r²SCAN gives Ti2TaNbRu4 intermetallic (P4/mmm) (remark: doubtful) an average DOS within approximately ±0.4 eV of the Fermi level of 0.750 states/eV per atom. vdW-DF-cx gives PdBrCl (P3m1) (3:3 superlattice) (remark: doubtful) an average DOS within approximately ±0.4 eV of the Fermi level of 1.372 states/eV per atom.